Task: estimate the r2SCAN result for MnCr6Ga6 (Immm).
Answer: calculated band gap 0.00 eV

Q: What does r2SCAN give for the potassium sodium vanadium selenide KNa2VSe4 (I-42m, tetragonal)?
A: The hole mass (harmonic mean over directions) is 1.042 m_e.

Q: What does r2SCAN give for the Y-In-Sn compound Y12InSn3 (P4/mmm, tetragonal)?
A: The volume is 28.4 Å³ per atom.

Task: estimate the PBE0 result for Sn3Mg2Se2Te3 (Immm, orthorhombic) (+0.75% biaxial strain parallel to (001)).
Answer: calculated band gap 1.25 eV

Task: estimate the PBEsol result for ordered Hf0.2Zr0.8Zn (P4/mmm, tetragonal).
Answer: formation energy -0.28 eV per atom

Q: What does rVV10 give for Mo2Re2S3Te5 (P3m1, trigonal)?
A: The volume is 23.2 Å³ per atom.

Q: What does HSE06 give for cadmium silicon diphosphide chalcopyrite (+1.5% biaxial strain parallel to (001))?
A: The electron effective mass is 0.34 electron masses.

Q: What does HSEsol give for ε-tellurium(IV) iodide (+1.2% biaxial strain parallel to (001)) (remark: doubtful: the step to a band edge, which was taken from another method's bands, may not hold here)?
A: The calculated band gap is 2.52 eV.

Q: What does PBEsol give for ordered Cd0.2Zn0.8O (I4/mmm, tetragonal) (+2% biaxial strain parallel to (001)) (remark: doubtful: the gap is so narrow that the bands may be crossed or inverted)?
A: The calculated band gap is 0.11 eV.

Q: What does SevenNet-0 (machine-learned potential) give for Ni5Cu (P-6m2)?
A: The shear modulus (Hill average) is 68.80 GPa, the Young's modulus (Hill average) is 184.2 GPa, the elastic constant C11 is 297.4 GPa, the elastic constant C12 is 160.7 GPa, the elastic constant C13 is 118.5 GPa and the elastic constant C33 is 323.3 GPa.

Task: estimate the vdW-DF3-opt2 result for Ag2CdGeS4 (I-42m, tetragonal).
Answer: volume 22.9 Å³ per atom

Task: estimate the PET-OMat-S (machine-learned potential) result for the hafnium niobium gallium carbide HfNbGaC (P-6m2, hexagonal).
Answer: formation energy -0.68 eV per atom